Simulation summary

## As1 In5 P2 Sb2 in R3m, #160, (11-20) facet, 8.7 Å film
r2SCAN results
E<sub>surf</sub>: 0.46 J m⁻²